crystal  symmetry  theory  volume [Å^3/atom]
ordered CdSe₀.₄Te₀.₆  #119  PBEsol  32